Computed values

| compound | space group | system | method | remark | result |
|---|---|---|---|---|---|
| MoCr8 | - | (101) film, about 8 Å thick ({310} on the underlying cubic axes) | PBEsol | - | electron work function 4.18 eV |
| IrBiP (001) surface | P2_1/c, #14 | 8.8 Å film | r2SCAN | - | average nearest-neighbor distance ⟨dNN⟩ 2.411 Å; slab thickness d between the centres of the outermost atoms 7.562 Å; smallest interatomic separation 2.225 Å |
| Sr2Pt2InSn3 (010) surface | Cm, #8 | 6.6 Å film | HSE06 | - | calculated bandgap 0.00 eV |
| TaWMo4P6 | P1, #1 | neutral V_Mo defect (site 4 of 4), 36-atom cell, from the pure elements | r²SCAN+D3(BJ) | - | energy of formation 2.33 eV |
| PtNi2 | Cmcm, #63 | - | optB88-vdW | - | magnetic moment per atom 0.57 μ_B/atom |
| SrYF5 | C2/c, #15 | Br_F defect (2-fold site), 1 in 20 | HSE06 | - | energy of substitution 3.83 eV |
| MnAl | Pm-3m, #221 | - | r2SCAN | - | magnetic moment per atom 1.60 μ_B/atom |
| NbPd2 | I4/mmm | (110) surface, 7.1 Å film | r2SCAN | - | mean density of states in a window of roughly ±0.2 eV centred on EF 0.751 states/eV per atom |
| Y2FeCo3Si4 | P-4m2 | neutral Co vacancy (site 3 of 3), 40-atom cell, from the pure elements | LDA | doubtful: it includes the strain energy of another functional's geometry | energy of formation 1.96 eV |
| FePt2Ga | I4/mmm, #139 | - | PBEsol | - | magnetic moment per atom 0.83 μ_B/atom |
| CoPtIr2Ge2Si6 | Pm, #6 | - | r²SCAN+rVV10 | - | mean density of states in a window of roughly ±0.4 eV centred on EF 0.263 states/eV per atom; mixing energy relative to CoIrGeSi3 and PtIrGeSi3 in the R3m structure 8.494 meV/atom |
| Nb2Pt | I4/mcm, #140 | - | r²SCAN+D3(BJ)-ATM+SOC | - | mean density of states in a window of roughly ±0.2 eV centred on EF 0.857 states/eV per atom |